First-principles data

compound & symmetry & method & square of the largest thickness-shear coupling factor k [%] & largest effective e31 of a substrate-clamped film [C/m2] & energy harvesting figure of merit in the optimum orientation [GPa] \\
\hline
monoclinic LaTiNbO6 & C2, #5 & DFT (r2SCAN) & 0.3 & 0.19 & 0.16 \\
monoclinic Ba3MgMo2O9 & C2, #5 & r2SCAN+U and HSE06 & 1.2 & 1.11 & 5.5 \\
tetragonal Zn2SeS & P-4m2, #115 & DFT (r2SCAN) & 0.1 & 0.06 & 0 \\
half-Heusler HfRhSb & - & DFT (r2SCAN) & 0.4 & 0.26 & 0.37 \\
Na3Sr3GaAs4 & P63mc & r2SCAN+rVV10 and r2SCAN & 1.5 & 0.31 & 0.69 \\
monoclinic NaHSO4·H2O & Cc, #9 & DFT (r2SCAN) & 2.3 & 0.18 & 0.86 \\
tetragonal NiRhTaO6 & P42nm, #102 & r2SCAN+U and HSE06 & 1.7 & 1.54 & 6.4 \\
monoclinic CaTeO3 (calcium tellurite) & P21, #4 & DFT (r2SCAN) & 2.1 & 0.26 & 0.83 \\
CrAsS & P213 & r2SCAN and HSE06 & 0.2 & 0.14 & 0.17 \\
trigonal Cd3Te2S & P3m1, #156 & r2SCAN+rVV10 and r2SCAN & 1.0 & 0.16 & 0.3 \\
orthorhombic BaAlSi4O3N5 & Cmc21, #36 & DFT (r2SCAN) & 3.2 & 0.85 & 4.5 \\
rhombohedral Ni2ScAsO6 & R3, #146 & r2SCAN+U and HSE06 & 4.5 & 0.60 & 3.1 \\